| compound | symmetry | method | atomic volume [A^3/atom] |
|---|---|---|---|
| Hf2N4Th | Cmcm, orthorhombic | DFT (r2SCAN) | 13 |